crystal, method, result
three-coordinate N in the HfO2 layer of a HfO2 (5 nm)/SiO2 (1.5 nm) gate stack, "VASP (HSE06 single points, Freysoldt)", binding energy Eb 0.000 eV; base-10 logarithm of the threshold voltage drift in millivolts 0.338; log10 gate leakage (A/cm^2) -5.83; common logarithm of the RTN level in µV 2.58
CH4···Ca adsorption complex with Ca embedded in MgO(001), CCSD(T) embedded in MP2 and periodic PBE-D3, binding energy Eb 0.170 eV
PH3 adsorbed at the Zn site of MgO(001) under −3% strain, VASP (PBE-D3), binding energy Eb 0.184 eV
N2 on NaF(001) at +2% strain, CCSD(T) embedded in MP2 and periodic PBE-D3, binding energy Eb 0.0825 eV